Simulation summary

crystal & symmetry & case & theory & remark & electron effective mass [m₀] \\
\hline
Ba1 Hf2 O6 Sr1 & Amm2, orthorhombic & ε_biax = +1% in the (001) plane & DFT-LDA & - & 0.45 \\
AlH3 & R-3c & -2.4% biaxial strain in the (0001) plane, other dimensions held & DFT (PBE) & - & 0.32 \\
AlGaB2N4 & Amm2 & +2% uniaxial strain along [001] & PW91 & - & 0.49 \\
baddeleyite-type HfO2 & - & ε_biax = -1.5% in the (001) plane & vdW-DF-cx & - & 1.31 \\
Pb2ZrSnO6 & Pmm2 & - & DFT (PBE) & - & 0.44 \\
InGaS2 & P-6m2 & - & PBE+D3(BJ) & - & 0.16 \\
Ge1 O4 Si1 & P21, monoclinic & -1.5% axial strain in the [100] direction & DFT (PBEsol) & - & 0.56 \\
GaAl4As5 & Cm & -3% uniaxial strain along [001] & r2SCAN meta-GGA & doubtful & 0.32 \\